Relaxed structures from a DFT study of the reaction O-H* + O-Sn(OH)3* → (O)2Sn(OH)2* + H2O (condensation; following O-H* + SnCl4 → O-SnCl3* + HCl and then O-SnCl3* + H2O → O-SnCl2(OH)* + HCl and then O-SnCl2(OH)* + H2O → O-SnCl(OH)2* + HCl and then O-SnCl(OH)2* + H2O → O-Sn(OH)3* + HCl; the grafted Sn is bonded to one O and one OH of the surface) on amorphous SiO2 with 4.1 OH per nm²

They can include metastable forms, forms that only their symmetry keeps from distorting, and reference structures, such as a clean host or a free molecule. Many lattices were held, and may come from another functional. Learned potentials proposed many of the starting structures, and made any amorphous part.

A slab (3 Cl, 11 H, 60 O, 29 Si and 1 Sn atoms), relaxed in r2SCAN+rVV10 with the first 34 atoms held:
104
Lattice="12.0481 0 0 -0.1842 12.0409 0 0 0 25" pbc="T T F"
H 6.495 8.504 6
H 1.397 2.37 6.221
H 5.891 4.253 6.189
H 11.44 11.547 6.235
O 0.269 11.591 6.618
O 0.771 2.226 6.933
O 8.161 3.645 7.092
H 10.633 4.226 7.212
Si 6.606 3.958 7.436
Si 6.571 8.685 7.449
Si 0.771 0.764 7.654
O 7.192 10.182 7.744
H 2.94 4.14 7.884
Si 9.444 3.98 8.027
O 5.941 2.668 8.148
O 7.549 7.546 8.092
O 5.076 8.57 8.086
O 2.237 0.405 8.21
O 6.488 5.182 8.481
O 9.145 0.083 8.704
O 11.695 0.874 8.784
O 9.067 5.368 8.81
O 3.884 10.753 8.875
O 9.703 2.679 8.951
Si 7.654 6.183 8.968
Si 7.948 10.878 9.001
Si 3.326 0.06 9.347
Si 10.2 1.178 9.301
Si 4.285 9.267 9.312
O 8.806 9.659 9.647
O 2.968 8.441 9.835
O 6.863 11.426 10.101
O 5.329 9.28 10.562
O 2.308 11.819 10.685
Si 3.009 4.288 9.331
O 2.989 5.884 9.469
O 4.472 1.165 9.661
Si 5.367 2.517 9.671
O 4.383 3.749 9.99
O 1.804 3.569 10.148
O 7.316 6.418 10.535
Si 2.847 7.022 10.575
O 6.532 2.626 10.811
O 10.35 1.087 10.903
Si 9.201 9.469 11.213
O 1.403 6.81 11.29
O 10.695 9.976 11.486
O 11.73 3.264 11.568
O 4.134 7.026 11.576
Si 1.299 3.301 11.668
O 9 7.955 11.712
Si 7.11 11.486 11.706
O 9.049 3.173 11.784
Si 10.454 2.345 11.928
Si 4.958 8.401 11.91
O 7.963 0.859 12.041
Si 7.611 2.433 12.013
Si 7.651 7.084 11.962
Si 2.015 0.278 12.145
O 8.187 10.361 12.103
O 1.955 1.912 12.229
O 0.341 11.773 12.37
O 6.405 8.001 12.49
O 1.699 4.577 12.623
Si 1.18 6.121 12.745
O 5.866 11.315 12.726
O 3.96 9.254 12.846
Si 11.437 10.556 12.798
O 7.932 6.05 13.168
O 11.712 6.139 13.349
O 0.244 9.297 13.349
O 2.773 11.624 13.273
O 10.724 1.801 13.418
O 7.133 2.764 13.524
O 1.969 7.154 13.737
O 10.366 11.195 13.855
Si 3.375 10.276 13.959
Si 1.183 8.451 14.37
Si 5.958 11.278 14.379
Si 10.302 0.653 14.48
H 8.032 10.435 14.524
Si 8.232 6.477 14.72
O 9.703 7.194 14.734
O 8.749 0.933 14.814
Si 11.196 6.619 14.832
O 6.227 0.733 14.947
Si 7.39 1.851 14.873
O 2.289 9.496 14.888
O 7.143 10.267 14.86
O 4.582 10.669 14.939
H 7.039 8.367 15.13
O 7.112 7.425 15.358
O 0.154 7.763 15.429
O 8.342 5.129 15.63
Cl 1.844 3.213 15.689
O 11.228 0.708 15.799
O 11.159 5.339 15.841
H 9.244 4.966 15.948
H 7.547 3.706 16.061
O 7.342 2.757 16.185
H 10.98 1.286 16.528
Sn 0.393 4.409 16.98
Cl 11.021 3.036 18.171
Cl 1.46 5.885 18.354

A slab (2 Cl, 12 H, 61 O, 29 Si and 1 Sn atoms), relaxed in r2SCAN+rVV10 with the first 34 atoms held:
105
Lattice="12.0481 0 0 -0.1842 12.0409 0 0 0 25" pbc="T T F"
H 6.495 8.504 6
H 1.397 2.37 6.221
H 5.891 4.253 6.189
H 11.44 11.547 6.236
O 0.269 11.59 6.618
O 0.771 2.226 6.933
O 8.161 3.645 7.092
H 10.634 4.226 7.212
Si 6.606 3.958 7.436
Si 6.571 8.685 7.449
Si 0.771 0.764 7.654
O 7.192 10.182 7.744
H 2.94 4.14 7.884
Si 9.444 3.98 8.027
O 5.941 2.668 8.148
O 7.549 7.546 8.092
O 5.076 8.57 8.086
O 2.237 0.405 8.21
O 6.488 5.182 8.481
O 9.145 0.083 8.704
O 11.695 0.874 8.784
O 9.067 5.368 8.81
O 3.884 10.753 8.875
O 9.703 2.679 8.951
Si 7.654 6.183 8.968
Si 7.948 10.878 9
Si 3.326 0.06 9.346
Si 10.2 1.178 9.301
Si 4.285 9.267 9.312
O 8.806 9.659 9.647
O 2.968 8.441 9.835
O 6.863 11.426 10.101
O 5.329 9.28 10.562
O 2.308 11.819 10.685
Si 3.005 4.294 9.329
O 2.996 5.89 9.456
O 4.474 1.164 9.662
Si 5.359 2.522 9.667
O 4.378 3.752 9.988
O 1.801 3.579 10.148
O 7.319 6.435 10.53
Si 2.848 7.018 10.572
O 6.524 2.64 10.81
O 10.323 1.086 10.905
Si 9.2 9.478 11.216
O 1.408 6.792 11.283
O 10.679 10.018 11.496
O 11.731 3.253 11.551
O 4.142 7.018 11.567
Si 1.301 3.304 11.67
O 9.001 7.969 11.725
Si 7.097 11.481 11.703
O 9.04 3.17 11.796
Si 10.453 2.346 11.927
Si 4.959 8.393 11.909
Si 7.599 2.446 12.007
Si 7.657 7.084 11.965
Si 2.015 0.284 12.142
O 7.913 0.864 12.071
O 8.186 10.373 12.111
O 1.971 1.918 12.22
O 0.33 11.808 12.359
O 6.407 7.996 12.5
O 1.697 4.57 12.632
Si 1.168 6.114 12.745
O 5.848 11.272 12.711
O 3.951 9.24 12.844
Si 11.44 10.586 12.804
O 7.942 6.011 13.126
O 11.693 6.135 13.311
O 0.264 9.327 13.311
O 2.761 11.61 13.27
O 10.723 1.805 13.412
O 7.105 2.776 13.532
O 1.944 7.16 13.731
O 10.402 11.222 13.903
Si 3.346 10.252 13.955
Si 1.146 8.451 14.36
H 7.991 10.324 14.415
Si 5.935 11.213 14.356
Si 10.323 0.686 14.506
Si 8.248 6.294 14.71
O 8.746 0.969 14.802
Si 7.364 1.785 14.793
Si 11.224 6.542 14.836
O 9.695 7.038 14.792
O 6.193 0.691 14.904
O 2.265 9.485 14.89
O 7.137 10.243 14.859
O 4.559 10.639 14.939
H 7.076 8.157 15.264
O 8.309 4.857 15.43
O 7.127 7.205 15.427
O 0.082 7.799 15.39
O 11.472 5.229 15.753
O 11.144 0.838 15.875
O 7.218 2.62 16.222
H 10.758 1.496 16.482
H 11.367 5.379 16.702
H 6.527 2.288 16.81
Sn 8.444 4.226 17.259
O 9.735 2.748 17.484
H 10.402 3.032 18.124
Cl 9.72 5.909 18.333
Cl 6.606 4.214 18.676

A slab (2 Cl, 12 H, 61 O, 29 Si and 1 Sn atoms), relaxed in r2SCAN+rVV10 with the first 34 atoms held:
105
Lattice="12.0481 0 0 -0.1842 12.0409 0 0 0 25" pbc="T T F"
H 6.495 8.504 6
H 1.397 2.37 6.221
H 5.891 4.253 6.189
H 11.44 11.547 6.236
O 0.269 11.59 6.618
O 0.771 2.226 6.933
O 8.161 3.645 7.092
H 10.634 4.226 7.212
Si 6.606 3.958 7.436
Si 6.571 8.685 7.449
Si 0.771 0.764 7.654
O 7.192 10.182 7.744
H 2.94 4.14 7.884
Si 9.444 3.98 8.027
O 5.941 2.668 8.148
O 7.549 7.546 8.092
O 5.076 8.57 8.086
O 2.237 0.405 8.21
O 6.488 5.182 8.481
O 9.145 0.083 8.704
O 11.695 0.874 8.784
O 9.067 5.368 8.81
O 3.884 10.753 8.875
O 9.703 2.679 8.951
Si 7.654 6.183 8.968
Si 7.948 10.878 9
Si 3.326 0.06 9.346
Si 10.2 1.178 9.301
Si 4.285 9.267 9.312
O 8.806 9.659 9.647
O 2.968 8.441 9.835
O 6.863 11.426 10.101
O 5.329 9.28 10.562
O 2.308 11.819 10.685
Si 3.012 4.293 9.326
O 3.02 5.89 9.441
O 4.476 1.162 9.662
Si 5.363 2.519 9.67
O 4.379 3.747 9.991
O 1.803 3.585 10.148
O 7.311 6.436 10.526
Si 2.859 7.013 10.56
O 6.522 2.64 10.818
O 10.326 1.083 10.906
Si 9.197 9.477 11.218
O 1.412 6.773 11.251
O 11.728 3.25 11.547
O 10.678 10.006 11.506
O 4.143 7.017 11.564
Si 1.299 3.297 11.664
O 8.998 7.966 11.718
Si 7.095 11.482 11.705
O 9.039 3.171 11.799
Si 10.449 2.345 11.924
Si 4.959 8.394 11.909
Si 7.597 2.444 12.017
Si 7.652 7.085 11.96
Si 2.01 0.272 12.144
O 7.919 0.865 12.063
O 8.184 10.373 12.11
O 1.959 1.908 12.221
O 0.328 11.788 12.361
O 6.406 8.001 12.495
O 1.683 4.561 12.636
Si 1.161 6.111 12.715
O 5.847 11.286 12.718
O 3.95 9.237 12.845
Si 11.436 10.571 12.817
O 7.934 6.011 13.117
O 11.678 6.143 13.259
O 2.749 11.597 13.275
O 10.725 1.822 13.421
O 0.234 9.307 13.352
O 7.116 2.77 13.545
O 1.941 7.15 13.701
O 10.405 11.226 13.91
Si 3.339 10.239 13.962
Si 1.14 8.418 14.371
Si 5.926 11.228 14.367
Si 10.321 0.687 14.507
H 7.998 10.38 14.485
Si 8.228 6.325 14.7
O 8.739 0.936 14.781
Si 7.373 1.785 14.815
Si 11.207 6.507 14.802
O 9.694 7.038 14.769
O 6.189 0.703 14.923
O 2.261 9.456 14.891
O 7.122 10.252 14.871
O 4.549 10.644 14.941
H 7.09 8.226 15.223
H 11.365 4.329 15.26
O 8.255 4.896 15.432
O 7.119 7.272 15.382
O 0.101 7.71 15.395
O 11.405 5.175 15.717
O 11.142 0.866 15.873
O 7.311 2.61 16.245
H 10.753 1.519 16.487
H 6.63 2.317 16.866
O 9.948 2.973 17.328
Sn 8.509 4.329 17.275
H 10.716 3.407 17.726
Cl 9.53 6.157 18.304
Cl 6.731 4.027 18.748

A slab (2 Cl, 12 H, 61 O, 29 Si and 1 Sn atoms), relaxed in r2SCAN+rVV10 with the first 34 atoms held:
105
Lattice="12.0481 0 0 -0.1842 12.0409 0 0 0 25" pbc="T T F"
H 6.495 8.504 6
H 1.397 2.37 6.221
H 5.891 4.253 6.189
H 11.44 11.547 6.236
O 0.269 11.59 6.618
O 0.771 2.226 6.933
O 8.161 3.645 7.092
H 10.634 4.226 7.212
Si 6.606 3.958 7.436
Si 6.571 8.685 7.449
Si 0.771 0.764 7.654
O 7.192 10.182 7.744
H 2.94 4.14 7.884
Si 9.444 3.98 8.027
O 5.941 2.668 8.148
O 7.549 7.546 8.092
O 5.076 8.57 8.086
O 2.237 0.405 8.21
O 6.488 5.182 8.481
O 9.145 0.083 8.704
O 11.695 0.874 8.784
O 9.067 5.368 8.81
O 3.884 10.753 8.875
O 9.703 2.679 8.951
Si 7.654 6.183 8.968
Si 7.948 10.878 9
Si 3.326 0.06 9.346
Si 10.2 1.178 9.301
Si 4.285 9.267 9.312
O 8.806 9.659 9.647
O 2.968 8.441 9.835
O 6.863 11.426 10.101
O 5.329 9.28 10.562
O 2.308 11.819 10.685
Si 3.004 4.294 9.331
O 2.987 5.89 9.464
O 4.475 1.165 9.665
Si 5.362 2.523 9.672
O 4.379 3.753 9.988
O 1.802 3.579 10.154
O 7.323 6.434 10.532
Si 2.846 7.021 10.579
O 6.521 2.647 10.825
O 10.331 1.081 10.904
Si 9.208 9.475 11.211
O 1.411 6.794 11.302
O 10.7 9.995 11.461
O 11.737 3.244 11.569
O 4.141 7.021 11.571
Si 1.306 3.3 11.676
O 9.005 7.968 11.726
Si 7.107 11.48 11.702
O 9.052 3.169 11.79
Si 10.457 2.334 11.934
Si 4.959 8.398 11.909
Si 7.611 2.447 12.013
Si 7.656 7.09 11.966
Si 2.021 0.284 12.143
O 7.922 0.866 12.059
O 8.204 10.379 12.104
O 1.979 1.916 12.227
O 0.335 11.805 12.352
O 6.409 8.012 12.49
O 1.699 4.565 12.643
O 5.861 11.278 12.715
Si 1.172 6.108 12.76
O 3.949 9.244 12.843
Si 11.459 10.562 12.77
O 7.927 6.036 13.147
O 11.696 6.119 13.336
O 0.301 9.311 13.267
O 2.767 11.616 13.272
O 10.716 1.786 13.421
O 7.162 2.768 13.554
O 1.947 7.146 13.755
O 10.402 11.172 13.858
Si 3.355 10.259 13.957
Si 1.159 8.458 14.352
Si 5.944 11.227 14.361
Si 10.339 0.626 14.487
H 8.028 10.412 14.498
Si 8.183 6.383 14.732
O 8.756 0.875 14.783
Si 7.411 1.761 14.805
Si 11.219 6.572 14.841
O 9.685 7.02 14.814
O 6.206 0.702 14.915
O 2.271 9.492 14.89
O 7.147 10.258 14.865
O 4.57 10.643 14.938
H 7.109 8.356 15.153
O 7.114 7.408 15.353
O 0.07 7.837 15.377
O 8.093 4.99 15.518
O 11.199 0.709 15.836
O 11.513 5.303 15.832
O 7.334 2.594 16.234
H 10.8 3.606 16.345
H 10.92 1.44 16.422
O 10.153 3.036 16.801
H 11.517 5.568 16.765
H 6.764 2.194 16.905
Sn 8.638 4.221 17.214
Cl 9.678 6.057 18.28
Cl 7.261 3.615 18.982

A slab (2 Cl, 12 H, 61 O, 29 Si and 1 Sn atoms), relaxed in r2SCAN+rVV10 with the first 34 atoms held:
105
Lattice="12.0481 0 0 -0.1842 12.0409 0 0 0 25" pbc="T T F"
H 6.495 8.504 6
H 1.397 2.37 6.221
H 5.891 4.253 6.189
H 11.44 11.547 6.236
O 0.269 11.59 6.618
O 0.771 2.226 6.933
O 8.161 3.645 7.092
H 10.634 4.226 7.212
Si 6.606 3.958 7.436
Si 6.571 8.685 7.449
Si 0.771 0.764 7.654
O 7.192 10.182 7.744
H 2.94 4.14 7.884
Si 9.444 3.98 8.027
O 5.941 2.668 8.148
O 7.549 7.546 8.092
O 5.076 8.57 8.086
O 2.237 0.405 8.21
O 6.488 5.182 8.481
O 9.145 0.083 8.704
O 11.695 0.874 8.784
O 9.067 5.368 8.81
O 3.884 10.753 8.875
O 9.703 2.679 8.951
Si 7.654 6.183 8.968
Si 7.948 10.878 9
Si 3.326 0.06 9.346
Si 10.2 1.178 9.301
Si 4.285 9.267 9.312
O 8.806 9.659 9.647
O 2.968 8.441 9.835
O 6.863 11.426 10.101
O 5.329 9.28 10.562
O 2.308 11.819 10.685
Si 3.004 4.295 9.331
O 2.988 5.89 9.465
O 4.475 1.165 9.664
Si 5.362 2.523 9.671
O 4.379 3.753 9.988
O 1.801 3.579 10.154
O 7.323 6.434 10.532
Si 2.846 7.021 10.579
O 6.522 2.647 10.824
O 10.331 1.081 10.904
Si 9.208 9.476 11.211
O 1.41 6.794 11.303
O 10.699 9.995 11.465
O 11.737 3.244 11.568
O 4.14 7.021 11.572
Si 1.306 3.3 11.676
O 9.005 7.969 11.726
Si 7.106 11.481 11.702
O 9.052 3.169 11.79
Si 10.457 2.335 11.933
Si 4.959 8.398 11.91
Si 7.61 2.448 12.013
Si 7.656 7.091 11.966
Si 2.02 0.283 12.144
O 7.921 0.867 12.06
O 8.203 10.38 12.104
O 1.979 1.916 12.227
O 0.335 11.805 12.353
O 6.41 8.012 12.489
O 1.699 4.565 12.644
O 5.859 11.278 12.713
Si 1.172 6.107 12.762
O 3.95 9.244 12.844
Si 11.458 10.564 12.772
O 7.928 6.037 13.146
O 11.697 6.116 13.341
O 0.3 9.313 13.271
O 2.767 11.616 13.273
O 10.717 1.787 13.42
O 7.159 2.771 13.552
O 1.947 7.148 13.755
O 10.401 11.175 13.861
Si 3.355 10.259 13.957
Si 1.159 8.459 14.354
Si 5.943 11.228 14.359
Si 10.337 0.63 14.488
H 8.024 10.404 14.477
Si 8.184 6.384 14.731
O 8.755 0.883 14.783
Si 7.408 1.765 14.804
Si 11.219 6.572 14.845
O 9.686 7.022 14.813
O 6.206 0.702 14.913
O 2.271 9.492 14.891
O 7.149 10.259 14.859
O 4.57 10.644 14.938
H 7.109 8.357 15.152
O 7.114 7.409 15.352
O 0.07 7.837 15.379
O 8.094 4.991 15.516
O 11.195 0.716 15.838
O 11.508 5.305 15.841
O 7.327 2.599 16.233
H 10.91 1.442 16.427
H 10.793 3.61 16.374
O 10.14 3.04 16.823
H 11.517 5.576 16.772
H 6.752 2.202 16.901
Sn 8.623 4.227 17.219
Cl 9.658 6.064 18.288
Cl 7.226 3.627 18.975

A slab (1 Cl, 13 H, 62 O, 29 Si and 1 Sn atoms), relaxed in r2SCAN+rVV10 with the first 34 atoms held:
106
Lattice="12.0481 0 0 -0.1842 12.0409 0 0 0 25" pbc="T T F"
H 6.495 8.504 6
H 1.397 2.37 6.221
H 5.891 4.253 6.189
H 11.44 11.547 6.236
O 0.269 11.59 6.618
O 0.771 2.226 6.933
O 8.161 3.645 7.092
H 10.634 4.226 7.212
Si 6.606 3.958 7.436
Si 6.571 8.685 7.449
Si 0.771 0.764 7.654
O 7.192 10.182 7.744
H 2.94 4.14 7.884
Si 9.444 3.98 8.027
O 5.941 2.668 8.148
O 7.549 7.546 8.092
O 5.076 8.57 8.086
O 2.237 0.405 8.21
O 6.488 5.182 8.481
O 9.145 0.083 8.704
O 11.695 0.874 8.784
O 9.067 5.368 8.81
O 3.884 10.753 8.875
O 9.703 2.679 8.951
Si 7.654 6.183 8.968
Si 7.948 10.878 9
Si 3.326 0.06 9.346
Si 10.2 1.178 9.301
Si 4.285 9.267 9.312
O 8.806 9.659 9.647
O 2.968 8.441 9.835
O 6.863 11.426 10.101
O 5.329 9.28 10.562
O 2.308 11.819 10.685
Si 3.004 4.295 9.332
O 2.981 5.89 9.473
O 4.475 1.166 9.665
Si 5.364 2.523 9.674
O 4.38 3.755 9.987
O 1.802 3.577 10.156
O 7.319 6.436 10.53
Si 2.842 7.023 10.586
O 6.522 2.646 10.831
O 10.336 1.082 10.903
Si 9.212 9.474 11.208
O 1.412 6.795 11.321
O 10.707 9.989 11.45
O 11.741 3.246 11.578
O 4.14 7.025 11.575
Si 1.311 3.302 11.68
O 9.007 7.967 11.72
Si 7.111 11.48 11.701
O 9.057 3.167 11.796
Si 10.463 2.332 11.938
Si 4.959 8.4 11.911
Si 7.615 2.444 12.017
Si 7.656 7.094 11.962
Si 2.023 0.286 12.143
O 7.93 0.864 12.055
O 8.208 10.378 12.104
O 1.983 1.917 12.228
O 0.337 11.807 12.347
O 6.412 8.017 12.489
O 1.712 4.563 12.647
O 5.866 11.283 12.717
Si 1.183 6.104 12.782
O 3.954 9.25 12.845
Si 11.472 10.554 12.755
O 7.925 6.04 13.14
O 0.329 9.309 13.237
O 2.772 11.622 13.272
O 10.724 1.772 13.42
O 11.717 6.096 13.384
O 7.173 2.755 13.564
O 1.961 7.149 13.769
O 10.411 11.152 13.846
Si 3.357 10.266 13.957
Si 1.166 8.465 14.348
Si 5.947 11.228 14.363
Si 10.353 0.604 14.479
H 8.021 10.388 14.472
Si 8.194 6.389 14.722
O 8.771 0.855 14.78
Si 7.433 1.746 14.813
O 9.681 7.064 14.793
O 6.216 0.7 14.926
Si 11.213 6.589 14.87
O 2.272 9.503 14.891
O 7.148 10.251 14.861
O 4.571 10.65 14.94
H 7.097 8.344 15.147
O 7.118 7.399 15.365
O 0.064 7.87 15.367
O 8.121 4.997 15.504
O 11.216 0.673 15.827
O 11.433 5.375 15.927
O 7.391 2.562 16.256
H 10.934 1.403 16.413
H 10.876 3.548 16.425
H 6.652 2.34 16.838
O 10.172 2.976 16.784
H 11.114 5.634 16.824
Sn 8.698 4.211 17.181
O 9.831 5.634 17.999
H 9.355 6.32 18.479
Cl 7.188 3.891 18.919

A slab (1 Cl, 13 H, 62 O, 29 Si and 1 Sn atoms), relaxed in r2SCAN+rVV10 with the first 34 atoms held:
106
Lattice="12.0481 0 0 -0.1842 12.0409 0 0 0 25" pbc="T T F"
H 6.495 8.504 6
H 1.397 2.37 6.221
H 5.891 4.253 6.189
H 11.44 11.547 6.236
O 0.269 11.59 6.618
O 0.771 2.226 6.933
O 8.161 3.645 7.092
H 10.634 4.226 7.212
Si 6.606 3.958 7.436
Si 6.571 8.685 7.449
Si 0.771 0.764 7.654
O 7.192 10.182 7.744
H 2.94 4.14 7.884
Si 9.444 3.98 8.027
O 5.941 2.668 8.148
O 7.549 7.546 8.092
O 5.076 8.57 8.086
O 2.237 0.405 8.21
O 6.488 5.182 8.481
O 9.145 0.083 8.704
O 11.695 0.874 8.784
O 9.067 5.368 8.81
O 3.884 10.753 8.875
O 9.703 2.679 8.951
Si 7.654 6.183 8.968
Si 7.948 10.878 9
Si 3.326 0.06 9.346
Si 10.2 1.178 9.301
Si 4.285 9.267 9.312
O 8.806 9.659 9.647
O 2.968 8.441 9.835
O 6.863 11.426 10.101
O 5.329 9.28 10.562
O 2.308 11.819 10.685
Si 3.003 4.296 9.33
O 2.986 5.891 9.465
O 4.474 1.165 9.663
Si 5.359 2.523 9.668
O 4.378 3.754 9.988
O 1.8 3.578 10.15
O 7.314 6.441 10.526
Si 2.844 7.021 10.581
O 6.524 2.641 10.814
O 10.327 1.088 10.904
Si 9.205 9.478 11.213
O 1.41 6.796 11.306
O 10.687 10.014 11.481
O 11.735 3.255 11.561
O 4.142 7.021 11.57
Si 1.305 3.306 11.674
O 9.004 7.969 11.722
Si 7.101 11.48 11.702
O 9.043 3.168 11.804
Si 10.458 2.345 11.932
Si 4.96 8.396 11.911
Si 7.601 2.443 12.01
Si 7.657 7.088 11.96
Si 2.019 0.287 12.142
O 7.919 0.863 12.066
O 8.192 10.372 12.11
O 1.977 1.92 12.222
O 0.333 11.812 12.355
O 6.409 7.998 12.502
O 1.711 4.568 12.638
O 5.856 11.273 12.715
Si 1.18 6.11 12.77
O 3.954 9.244 12.845
Si 11.452 10.579 12.788
O 7.945 6.007 13.111
O 0.291 9.325 13.279
O 2.767 11.618 13.269
O 10.73 1.793 13.413
O 11.715 6.109 13.362
O 7.108 2.763 13.538
O 1.955 7.162 13.751
O 10.408 11.203 13.886
Si 3.349 10.259 13.955
Si 1.152 8.461 14.356
H 7.985 10.292 14.398
Si 5.942 11.207 14.361
Si 10.333 0.663 14.498
Si 8.266 6.267 14.693
O 8.756 0.951 14.796
Si 7.378 1.772 14.797
O 9.693 7.05 14.783
O 6.206 0.681 14.921
Si 11.226 6.556 14.87
O 2.265 9.499 14.89
O 7.138 10.226 14.858
O 4.562 10.64 14.942
H 7.059 8.097 15.26
O 8.357 4.819 15.383
O 7.138 7.15 15.443
O 0.072 7.84 15.383
O 11.157 0.798 15.866
O 11.443 5.309 15.867
O 7.253 2.606 16.232
H 10.769 1.454 16.478
H 6.565 2.277 16.826
H 11.086 5.472 16.766
Sn 8.557 4.189 17.209
O 9.816 2.689 17.443
H 10.534 3.02 17.999
O 9.833 5.495 18.018
H 9.426 6.27 18.418
Cl 6.768 4.342 18.684

A slab (1 Cl, 13 H, 62 O, 29 Si and 1 Sn atoms), relaxed in r2SCAN+rVV10 with the first 34 atoms held:
106
Lattice="12.0481 0 0 -0.1842 12.0409 0 0 0 25" pbc="T T F"
H 6.495 8.504 6
H 1.397 2.37 6.221
H 5.891 4.253 6.189
H 11.44 11.547 6.236
O 0.269 11.59 6.618
O 0.771 2.226 6.933
O 8.161 3.645 7.092
H 10.634 4.226 7.212
Si 6.606 3.958 7.436
Si 6.571 8.685 7.449
Si 0.771 0.764 7.654
O 7.192 10.182 7.744
H 2.94 4.14 7.884
Si 9.444 3.98 8.027
O 5.941 2.668 8.148
O 7.549 7.546 8.092
O 5.076 8.57 8.086
O 2.237 0.405 8.21
O 6.488 5.182 8.481
O 9.145 0.083 8.704
O 11.695 0.874 8.784
O 9.067 5.368 8.81
O 3.884 10.753 8.875
O 9.703 2.679 8.951
Si 7.654 6.183 8.968
Si 7.948 10.878 9
Si 3.326 0.06 9.346
Si 10.2 1.178 9.301
Si 4.285 9.267 9.312
O 8.806 9.659 9.647
O 2.968 8.441 9.835
O 6.863 11.426 10.101
O 5.329 9.28 10.562
O 2.308 11.819 10.685
Si 3.002 4.295 9.332
O 2.982 5.89 9.468
O 4.474 1.166 9.665
Si 5.362 2.523 9.672
O 4.378 3.754 9.987
O 1.8 3.579 10.156
O 7.323 6.435 10.531
Si 2.844 7.022 10.582
O 6.519 2.647 10.828
O 10.332 1.081 10.904
Si 9.211 9.476 11.209
O 1.411 6.797 11.312
O 10.704 9.996 11.458
O 11.735 3.245 11.573
O 4.141 7.021 11.572
Si 1.305 3.301 11.678
O 9.009 7.969 11.722
Si 7.109 11.479 11.702
O 9.05 3.168 11.794
Si 10.456 2.334 11.936
Si 4.96 8.397 11.909
Si 7.609 2.445 12.017
Si 7.659 7.092 11.964
Si 2.023 0.285 12.144
O 7.923 0.865 12.057
O 8.207 10.379 12.104
O 1.98 1.918 12.228
O 0.338 11.805 12.355
O 6.411 8.012 12.489
O 1.698 4.565 12.647
O 5.864 11.274 12.717
Si 1.174 6.108 12.77
O 3.949 9.244 12.841
Si 11.462 10.561 12.767
O 7.936 6.038 13.142
O 0.307 9.308 13.26
O 2.774 11.62 13.271
O 10.716 1.781 13.421
O 11.701 6.115 13.359
O 7.159 2.758 13.559
O 1.95 7.147 13.764
O 10.405 11.166 13.858
Si 3.358 10.261 13.954
Si 1.164 8.464 14.352
Si 5.948 11.22 14.363
Si 10.34 0.62 14.486
H 8.029 10.396 14.495
Si 8.196 6.38 14.728
O 8.756 0.866 14.78
Si 7.411 1.751 14.81
O 9.685 7.052 14.808
O 6.206 0.692 14.921
Si 11.216 6.593 14.854
O 2.272 9.5 14.89
O 7.149 10.247 14.865
O 4.574 10.636 14.938
H 7.099 8.333 15.158
O 7.111 7.384 15.358
O 0.074 7.854 15.382
O 8.146 4.983 15.502
O 11.199 0.706 15.835
O 11.484 5.339 15.872
O 7.349 2.584 16.235
H 10.829 3.609 16.347
H 10.925 1.45 16.409
O 10.188 3.028 16.797
H 11.482 5.613 16.802
H 6.757 2.245 16.919
Sn 8.64 4.176 17.197
Cl 9.615 5.981 18.396
O 7.379 3.587 18.575
H 7.472 4.112 19.378

A slab (1 Cl, 13 H, 62 O, 29 Si and 1 Sn atoms), relaxed in r2SCAN+rVV10 with the first 34 atoms held:
106
Lattice="12.0481 0 0 -0.1842 12.0409 0 0 0 25" pbc="T T F"
H 6.495 8.504 6
H 1.397 2.37 6.221
H 5.891 4.253 6.189
H 11.44 11.547 6.236
O 0.269 11.59 6.618
O 0.771 2.226 6.933
O 8.161 3.645 7.092
H 10.634 4.226 7.212
Si 6.606 3.958 7.436
Si 6.571 8.685 7.449
Si 0.771 0.764 7.654
O 7.192 10.182 7.744
H 2.94 4.14 7.884
Si 9.444 3.98 8.027
O 5.941 2.668 8.148
O 7.549 7.546 8.092
O 5.076 8.57 8.086
O 2.237 0.405 8.21
O 6.488 5.182 8.481
O 9.145 0.083 8.704
O 11.695 0.874 8.784
O 9.067 5.368 8.81
O 3.884 10.753 8.875
O 9.703 2.679 8.951
Si 7.654 6.183 8.968
Si 7.948 10.878 9
Si 3.326 0.06 9.346
Si 10.2 1.178 9.301
Si 4.285 9.267 9.312
O 8.806 9.659 9.647
O 2.968 8.441 9.835
O 6.863 11.426 10.101
O 5.329 9.28 10.562
O 2.308 11.819 10.685
Si 3.002 4.295 9.332
O 2.981 5.89 9.468
O 4.474 1.166 9.664
Si 5.362 2.523 9.672
O 4.378 3.754 9.987
O 1.8 3.579 10.156
O 7.323 6.435 10.531
Si 2.844 7.022 10.583
O 6.519 2.647 10.829
O 10.332 1.081 10.904
Si 9.211 9.475 11.21
O 1.411 6.796 11.313
O 10.703 9.994 11.459
O 11.736 3.245 11.573
O 4.141 7.021 11.572
Si 1.305 3.301 11.679
O 9.008 7.969 11.723
Si 7.108 11.479 11.702
O 9.05 3.168 11.794
Si 10.456 2.333 11.935
Si 4.96 8.397 11.909
Si 7.609 2.445 12.017
Si 7.659 7.091 11.965
Si 2.023 0.285 12.144
O 7.923 0.865 12.058
O 8.207 10.379 12.104
O 1.979 1.917 12.228
O 0.338 11.805 12.353
O 6.411 8.012 12.489
O 1.699 4.565 12.648
O 5.863 11.274 12.715
Si 1.176 6.108 12.773
O 3.95 9.244 12.842
Si 11.463 10.56 12.767
O 7.935 6.037 13.142
O 0.309 9.309 13.259
O 2.773 11.619 13.271
O 10.717 1.78 13.42
O 11.703 6.113 13.363
O 7.16 2.759 13.56
O 1.952 7.148 13.765
O 10.405 11.165 13.857
Si 3.358 10.261 13.955
Si 1.164 8.464 14.353
Si 5.948 11.22 14.361
Si 10.341 0.619 14.486
H 8.026 10.386 14.478
Si 8.195 6.38 14.728
O 8.758 0.868 14.781
Si 7.413 1.751 14.811
O 9.684 7.053 14.806
O 6.209 0.692 14.921
Si 11.215 6.593 14.856
O 2.273 9.499 14.891
O 7.15 10.245 14.86
O 4.574 10.638 14.938
H 7.097 8.333 15.156
O 7.11 7.385 15.358
O 0.072 7.856 15.381
O 8.147 4.984 15.503
O 11.202 0.703 15.833
O 11.48 5.343 15.877
O 7.35 2.585 16.236
H 10.83 3.609 16.349
H 10.93 1.448 16.407
O 10.19 3.027 16.797
H 11.458 5.616 16.807
H 6.762 2.24 16.922
Sn 8.64 4.174 17.197
Cl 9.616 5.981 18.393
O 7.385 3.584 18.58
H 7.484 4.106 19.384
